W (Im-3m), free-standing (100) nanofilm (thickness 0.48 nm), 3 monolayers by RPBE on rescaled r2SCAN geometries (remark: not checked against measurements) => per-atom excess energy E_exc vs. bulk (0 K) 1.700 eV per atom, effective surface energy γ_eff at 0 K (excess energy per nominal area) 3.99 J m⁻²
one B atom filling a single Co vacancy 0.1 Å beneath the Co/Si-terminated (100) facet of CoSi by r2SCAN+rVV10 on rescaled rev-vdW-DF2 geometries (remark: the same calculation in rev-vdW-DF2 missed its lab check on pure metals; the slab may have a lower magnetic state; the clean slab may be magnetic) => B-for-Co substitutional energy with μ(B) = E(BH3, gas) − (3/2)E(H2, gas) and μ(Co) = E(FM bulk Co) per atom 0.12 eV
disordered RuO2 layer on Ru(0001), with 3.8 OH per nm² (a model of ruthenium's native oxide), reaction Ru(EtCp)2 → C14H17Ru* + H* (by C-H scission, on the surface's metal atoms; Ru(EtCp)2 = bis(ethylcyclopentadienyl)ruthenium) at a full inhibitor layer of (dimethylamino)trimethylsilane (bound by SiMe3(NMe2) + H* → SiC3H9* + C2H7N; 2.5 per nm²), less one molecule per cell,, 1.57 nm² cell by optB88-vdW//r2SCAN+rVV10 (remark: not checked against measurements; its electronic state is in doubt; one patch of a glass that a learned potential made; other bonds change too) => ΔE, separated reactants → adsorbed products -0.42 eV
Mo atom dissolved interstitially in amorphous Si2N2O, charge state +3, averaged over the lowest-energy site in each cell by r2SCAN (remark: a learned potential made the glass; the guest binds to a flaw of the glass in some cells) => Bader charge of Mo 1.68 e, net spin magnetization 3 μ_B
bulk Hf0.5Zr0.5O2 in the Pca2_1 phase, ordered alloy, at -2% biaxial strain in its (001) plane by LDA on r2SCAN+rVV10 geometries (remark: not checked against measurements) => computed band gap 4.0 eV
gas-phase dissociative electron attachment e⁻ + Ni(OH)(acac) → Ni(OH)⁻ + acac, acac: acetylacetonato by r2SCAN-D4//ωB97X-D3(BJ) (remark: not checked against measurements; a ground state's spin is unsure) => thermochemical onset at 0 K 3.23 eV
In-Zn-O in the amorphous phase (In:Zn at. ratio 1:3), O atom (bonded to 1 In and 3 Zn; 3.20 Å from the defect) at interstitial H (charge -1; as a hydroxyl; nearest metals Zn at 2.2 Å, In at 2.4 Å, Zn at 2.5 Å, In at 2.6 Å and Zn at 2.6 Å) by HSE06 on r2SCAN geometries (remark: such values missed their lab check; a learned potential made the glass; it may ionize in a larger cell; metals trap two of the electrons, and in HSE06 such forms are almost never as stable as charge +1; includes a lasting rearrangement of the glass) => ¹⁷O quadrupolar coupling constant C_Q 1.68 MHz
amorphous SiO2 on amorphous InGaZnO4, O atom (bonded to 1 Ga at 1.86 Å and 2 In at 2.15 to 2.34 Å; 2.8 Å from the defect's centre; 1.6 Å into the amorphous InGaZnO4 from the interface) at an O vacancy with added H (charge +1; 0.4 Å into the amorphous SiO2 from the interface) in a stack by HSE06 ΔSCF (remark: atoms' shifts narrowly missed their lab check; one small model of the interface) => O 1s binding energy shift with respect to the same atom without the defect 0.53 eV
CH2NCHC(CH2)O on Cu(111) by RPBE//rev-vdW-DF2 (remark: the same calculation in rev-vdW-DF2 missed its lab check) => reaction energy of formation from gaseous CH4, NH3, H2O and H2 8.05 eV
InGaZnO4 (P2/m), Al_Ga–F_i center, Ga/Zn row ordering, 0 charge state, spin-1/2, near-C1 symmetry by DD-PBE0 on HSE06 geometries => combined contribution of all aluminum atoms to the net spin magnetisation 0.00 electrons, combined contribution of all fluorine atoms to the net spin magnetisation 0.04 electrons, combined contribution of all gallium atoms to the net spin magnetisation -0.01 electrons, combined contribution of all indium atoms to the net spin magnetisation 0.00 electrons, combined contribution of all oxygen atoms to the net spin magnetisation 0.97 electrons, combined contribution of all zinc atoms to the net spin magnetisation 0.01 electrons
corundum (Al2O3), point defect Ga_Al, off-centre Ga configuration, q = -2, n_def = 1 × 10^20 cm^-3, phonon–electron scattering omitted by HSE06 (partly with r2SCAN force constants) + T-matrix and Boltzmann transport (remark: the same calculation in r2SCAN missed its lab check on dopants that give free carriers; the defect's scattering is probably a little low) => avg. phonon-defect relaxation rate 1/τ_def (f = 2 THz) 2.0 ns⁻¹, avg. phonon-defect relaxation rate 1/τ_def (f = 3 THz) 90 ns⁻¹, avg. phonon-defect relaxation rate 1/τ_def (f = 4 THz) 120 ns⁻¹, avg. phonon-defect relaxation rate 1/τ_def (f = 6 THz) 180 ns⁻¹, avg. phonon-defect relaxation rate 1/τ_def (f = 8 THz) 210 ns⁻¹, avg. phonon-defect relaxation rate 1/τ_def (f = 12 THz) 250 ns⁻¹
the reaction Si2H6* + Br* → SiH3SiH2* + HBr* on Si-terminated C54-TiSi2(111) by rev-vdW-DF2 (remark: not checked against measurements) => reaction energy relative to isolated adsorbed species, without coadsorbate interactions 0.86 eV